Computed values

| Crystal | Space group | Method | Result |
|---|---|---|---|
| WMoSTe3 | Pm | rev-vdW-DF2 | average distance from S to its 3 nearest neighbors 2.428 Å |
| Sn8Se3S5 | Cm | rev-vdW-DF2 | average distance from S to its 3 nearest neighbors 2.687 Å; average distance from Se to its 3 nearest neighbors 2.805 Å |
| ZrVTe3S5 | P1, triclinic | GGA-PBEsol | average distance from S to its 3 nearest neighbors 2.509 Å |
| SnGeSeS | Pm | rVV10 | average distance from S to its 3 nearest neighbors 2.607 Å |
| In3GaS4 | Pm, monoclinic | PBE+D3(BJ) | average distance from S to its 3 nearest neighbors 2.488 Å |
| Cs2Y2Hg2SeS5 | Amm2, orthorhombic | r²SCAN | average distance from S to its 3 nearest neighbors 2.697 Å |
| ZrS2 | P21/c, monoclinic | r²SCAN | average distance from S to its 3 nearest neighbors 2.610 Å |
| Nb3Se2S4 | P1, triclinic | PBE+D3(BJ) | average distance from S to its 3 nearest neighbors 2.463 Å |